With DFT-PBE, we obtain for SnPb3SSe2Te (Fmm2) (remark: doubtful: it includes the strain energy of another functional's geometry) an energy relative to the Pmmm ordering of 5.587 meV/atom.